Calculated properties

[LDA] Rh8Al5Ga3 (R3) (remark: doubtful: it includes the strain energy of another functional's geometry): total energy with respect to the P1 configuration with 58% unlike-atom pairs = -0.332 meV per atom
[r2SCAN] In7P2As3Sb2 (R3m): volume per atom = 29.5 Å3/atom
[PBEsol] Co₈Ru₄W₂NbTa (I4mm): heat of formation = -0.13 eV atom⁻¹
[r2SCAN-L] Ir₄FeRu (Pmmm): total magnetic moment per atom = 0.38 μB/atom